compound  symmetry  theory  volume [Å³/atom]
Ce2B3C2  Cmmm  DFT (PBE)  12.8